{"compound": "hydroxylated α-cristobalite SiO2(101) with 4.9 single silanols per nm²", "system": "reaction O-Mo(NtBu)2(NMe2)* + H2O + H2O → O-Mo(NtBu)2(OH)* + HNMe2 + H2O (co-reactant's ligand exchange; following O-H* + Mo(NtBu)2(NMe2)2 → O-Mo(NtBu)2(NMe2)* + HNMe2; the grafted Mo is bonded to one O of the surface), periodic surface cell, 1.63 nm²", "method": "r²SCAN+rVV10", "transition-state interatomic distance of the H–O bond made in the reaction [Å]": 1.63, "transition-state interatomic distance of the H–N bond made in the reaction [Å]": 1.32, "transition-state interatomic distance of the Mo–O bond made in the reaction [Å]": 2.39, "TS bond length of the shorter of the two O–H bonds that are cleaved [Å]": 1.00, "TS bond length of the longer of the two O–H bonds that are cleaved [Å]": 1.19, "R(Mo-N) in the transition-state geometry, bond broken [Å]": 2.10}
{"compound": "a-Al2O3 with an OH site density of 7.2 sites/nm²", "system": "reaction C2H5O* + H2O → EtOH + OH* at a full inhibitor layer of ethanol (bound by EtOH + OH* → C2H5O* + H2O; 5.4 per nm²), simulation cell cross-section 1.11 nm²", "method": "r²SCAN+rVV10", "remark": "one patch of a glass that a learned potential made; the reference surface relaxed to a lower form; the slab has a lower form", "dTS(H–O) of the bond formed in the reaction [Å]": 1.16, "dTS(O–Al) of the bond formed in the reaction [Å]": 1.98, "O–H separation at the saddle point for the bond that breaks [Å]": 1.27, "O–Al separation at the saddle point for the bond that breaks [Å]": 1.99, "minimum possible magnitude of the transition state's imaginary frequency [cm⁻¹]": 696, "zero-point energy correction to the transition-state energy relative to the separated reactants [eV]": 0.02}